Calculated properties

w-AlN, hydrogen-zinc pair (H_i–Zn_Al), charge -1, spin 1/2, about Cs symmetry, nucleus: Al with 4 N at 1.84 to 1.91 Å, 3.9 Å from the atom with the most spin, mean of 2 alike
functional: r2SCAN on HSE06 geometries
remark: this charge is never the stable one; the isotropic part lacks core polarization
isotropic component of the aluminum-27 hyperfine interaction: 41.2 MHz
b(²⁷Al) = (A_∥ − A_iso)/2: 3.64 MHz